Calculated properties

According to rev-vdW-DF2, an atomically thin sheet of Ge₂TeSe [Pmc2₁, orthorhombic] (thickness of 4 layers) (remark: doubtful) has a cleaving energy of 0.45 J/m^2.
According to PBE+D3(BJ), a sheet of SnSSe [C2/m] (1 layer) has a cleaving energy of 0.34 J/m^2.
According to rev-vdW-DF2, an atomically thin sheet of TiSeTe [P3m1, trigonal] (thickness of 5 layers) has a cleaving energy of 0.39 J/m^2.
According to PBE+D3(BJ), an atomically thin sheet of HfZr₂Se₆ [R3̄, rhombohedral] (thickness of 2 layers) has a cleaving energy of 0.46 J/m^2.
At the PBE+D3(BJ) level, an atomically thin sheet of Sc₂F₃Br₃ [R3, rhombohedral] (thickness of 2 layers) shows a cleaving energy of 0.21 J/m^2.
At the rev-vdW-DF2 level, an atomically thin sheet of Ta₂PdS₆ [C2/m, monoclinic] (1 layer thick) shows a cleaving energy of 0.37 J/m^2.
At the PBE+D3(BJ) level, an atomically thin sheet of Ga₂SeS [R3m, rhombohedral] (thickness of 3 layers) shows a cleaving energy of 0.31 J/m^2.
At the rVV10 level, a sheet of Hf3Zr2S9Se [Cm] (2 layers) shows a cleaving energy of 0.38 J/m^2.
According to PBE+D3(BJ), an atomically thin sheet of kawazulite (Bi₂Te₂Se) (thickness of 2 layers) has a cleaving energy of 0.44 J/m^2.
At the PET-OMat-S+D3(BJ) (machine-learned potential) level, an atomically thin sheet of InGaSSe [R3m, rhombohedral] (thickness of 3 layers) shows a cleaving energy of 0.30 J/m^2.
At the PBE+D3(BJ) level, an atomically thin sheet of TiSSe [P6₃mc, hexagonal] (thickness of 3 layers) shows a cleaving energy of 0.51 J/m^2.
At the MACE-MPA-0+D3(BJ) (machine-learned potential) level, a sheet of 2H-SnS2 [P-3m1] (4 layers) shows a cleaving energy of 0.35 J/m^2.
At the SevenNet-l3i5+D3(BJ) (machine-learned potential) level, an atomically thin sheet of SnPtS₄ [P2/m, monoclinic] (1 layer thick) shows a cleaving energy of 0.45 J/m^2.
At the PBE+D3(BJ) level, an atomically thin sheet of tungsten disulfide [P6₃/mmc, hexagonal] (thickness of 3 layers) shows a cleaving energy of 0.58 J/m^2.
At the PBE+D3(BJ) level, a sheet of W2Se3S [Cm] (2 layers) shows a cleaving energy of 0.58 J/m^2.
At the rev-vdW-DF2 level, a sheet of AuTlI4 [P21/c] (2 layers) shows a cleaving energy of 0.20 J/m^2.
According to PBE+D3(BJ), an atomically thin sheet of PTaC₂ [P3m1, trigonal] (thickness of 2 layers) has a cleaving energy of 0.47 J/m^2.
At the PBE+D3(BJ) level, an atomically thin sheet of Hf₂TiS₆ [C2/m, monoclinic] (thickness of 2 layers) shows a cleaving energy of 0.44 J/m^2.
At the SevenNet-0+D3(BJ) (machine-learned potential) level, an atomically thin sheet of 4H-cadmium iodide (thickness of 3 layers) shows a cleaving energy of 0.22 J/m^2.
At the rVV10 level, an atomically thin sheet of 1T-chromium ditelluride (thickness of 2 layers) shows a cleaving energy of 0.62 J/m^2.
At the PET-OMAD-S+D3(BJ) (machine-learned potential) level, an atomically thin sheet of Bi₃SbTe₆ [Cm, monoclinic] (thickness of 2 layers) shows a cleaving energy of 0.74 J/m^2.
According to SevenNet-0+D3(BJ) (machine-learned potential), an atomically thin sheet of InGa₅Te₆ [Cm, monoclinic] (thickness of 2 layers) has a cleaving energy of 0.32 J/m^2.
According to PET-OMat-S+D3(BJ) (machine-learned potential), an atomically thin sheet of MoSeTe [P3̄m1, trigonal] (thickness of 5 layers) has a cleaving energy of 0.58 J/m^2.
According to rev-vdW-DF2, an atomically thin sheet of 2H-tungsten ditelluride (1 layer thick) has a cleaving energy of 0.37 J/m^2.